compound; space group; system; method; result
Sn2PtS4Se2; C2/m; +1% biaxial strain in the (100) plane, other dimensions held; r²SCAN+D3(BJ); "average nearest-neighbor distance 2.488 angstrom; shortest S nearest-neighbour distance 2.390 angstrom; maximum first-shell bond length around sulfur 2.603 angstrom"
InAu₃; #25; at the lattice parameters of Au₃Ag; DFT-r2SCAN; "average nearest-neighbor distance 2.889 angstrom; average nearest-neighbor distance at the 12-coordinate In site 2.915 angstrom"
CuSbTe; #31; at the lattice parameters of NiSbTe; DFT-r2SCAN; "average nearest-neighbor distance 2.574 angstrom; average nearest-neighbor distance at the 6-coordinate Cu site 2.611 angstrom"
AlIrFeHf; #216; at the lattice parameters of HfFeIrIn; DFT-r2SCAN; "average nearest-neighbor distance 2.747 angstrom; average nearest-neighbor distance at the 8-coordinate Al site 2.747 angstrom"
In₃Co₂Ti₃; #189; at the lattice parameters of Zr₃Co₂In₃; DFT-r2SCAN; "average nearest-neighbor distance 2.749 angstrom; average nearest-neighbor distance at the 12-coordinate Ti site 2.992 angstrom"
ScRhNiLi; F-43m; on the lattice of ScRhNiZn; DFT-r2SCAN; "average nearest-neighbor distance 2.637 angstrom; average nearest-neighbor distance at the 8-coordinate Li site 2.637 angstrom"
GaPt₃; #221; at the lattice parameters of Pt₃Sn; DFT-r2SCAN; "average nearest-neighbor distance 2.846 angstrom; average nearest-neighbor distance at the 12-coordinate Ga site 2.846 angstrom"
Zn₅Cd₂Se₇; #160; at the lattice parameters of Cd₂Zn₅S₇; DFT-r2SCAN; "average nearest-neighbor distance 2.367 angstrom; average nearest-neighbor distance at the 4-coordinate Se site 2.399 angstrom"
GaAgGeSe₄; #82; +2.4% uniaxial deformation along [100], cell otherwise fixed; DFT-r2SCAN; "average nearest-neighbor distance 2.434 angstrom; shortest Ag nearest-neighbour distance 2.671 angstrom; maximum first-shell bond length around silver 2.672 angstrom"
Ti₂ZrS₅Se; #8; at the lattice parameters of ZrSn₂S₅Se; r²SCAN+rVV10; "average nearest-neighbor distance 2.473 angstrom; average nearest-neighbor distance at the 6-coordinate Ti site 2.492 angstrom"
W₃VCN₃; #38; at the lattice parameters of NbW₃CN₃; DFT-r2SCAN; "average nearest-neighbor distance 2.187 angstrom; average nearest-neighbor distance at the 6-coordinate V site 2.190 angstrom"
VZrS3Te; P3m1; on the lattice of HfZrS3Te; rVV10; "average nearest-neighbor distance 2.575 angstrom; average nearest-neighbor distance at the 3-coordinate V site 2.393 angstrom"
InSb₃Se₂Te₄; #160; at the lattice parameters of BiSb₃Se₂Te₄; r²SCAN+D3(BJ); "average nearest-neighbor distance 2.963 angstrom; average nearest-neighbor distance at the 6-coordinate In site 2.929 angstrom"
InGeSbS; #156; at the lattice parameters of InGeAsS; r²SCAN+D3(BJ); "average nearest-neighbor distance 2.536 angstrom; average nearest-neighbor distance at the 3-coordinate Sb site 2.571 angstrom"
AlGa₃In₄As₈; #115; at the lattice parameters of In₄Ga₃AlSb₈; DFT-r2SCAN; "average nearest-neighbor distance 2.719 angstrom; average nearest-neighbor distance at the 4-coordinate As site 2.751 angstrom"
Cu₅YTe; #123; at the lattice parameters of YPd₅Te; DFT-r2SCAN; "average nearest-neighbor distance 2.761 angstrom; mean first-shell distance at the Cu site 2.864 angstrom"
wurtzite BP; #186; +3% uniaxial deformation along [11-20], cell otherwise fixed; DFT-r2SCAN; "average nearest-neighbor distance 1.964 angstrom; shortest P nearest-neighbour distance 1.964 angstrom; maximum first-shell bond length around phosphorus 1.990 angstrom"
PtBaO₃; #63; at the lattice parameters of SrPtO₃; DFT-r2SCAN; "average nearest-neighbor distance 2.124 angstrom; average nearest-neighbor distance at the 8-coordinate Ba site 2.598 angstrom"
TaMoC₂; #194; at the lattice parameters of MoVC₂; DFT-r2SCAN; "average nearest-neighbor distance 2.139 angstrom; average nearest-neighbor distance at the 6-coordinate Ta site 2.180 angstrom"
BiLaO₂Se; #107; at the lattice parameters of LaBiO₂Te; DFT-r2SCAN; "average nearest-neighbor distance 2.532 angstrom; average nearest-neighbor distance at the 22-coordinate Se site 3.806 angstrom"
ZrCaN₂; #166; (0001)-plane biaxial strain: +1%, cell clamped out of plane; DFT-r2SCAN; "average nearest-neighbor distance 2.333 angstrom; shortest Ca nearest-neighbour distance 2.513 angstrom; maximum first-shell bond length around calcium 2.513 angstrom"
ScKRbF₅; #47; at the lattice parameters of RbKAlF₅; DFT-r2SCAN; "average nearest-neighbor distance 2.170 angstrom; average nearest-neighbor distance at the 6-coordinate Sc site 1.947 angstrom"
HgZnMgO₃; #10; +2% uniaxial deformation along [001], cell otherwise fixed; DFT-r2SCAN; average nearest-neighbor distance 2.063 angstrom
BaMn2Sn2; I4/mmm; +1.5% shear strain between [100] and [001]; DFT-r2SCAN; "average nearest-neighbor distance 2.961 angstrom; shortest Ba nearest-neighbour distance 3.675 angstrom; maximum first-shell bond length around barium 3.837 angstrom"